Task: estimate the LAK on r2SCAN geometries result for a Ga atom (bonded to 4 O; 2.41 Å from the defect) at interstitial H (charge +1; as a hydroxyl; nearest metals Ga at 2.3 Å, Ga at 2.4 Å, Zn at 2.6 Å, Zn at 2.6 Å and Ga at 2.9 Å) in a-InGaZnO4 (remark: such values missed their lab check; a learned potential made the glass).
Answer: ⁷¹Ga quadrupolar coupling constant C_Q 17.1 MHz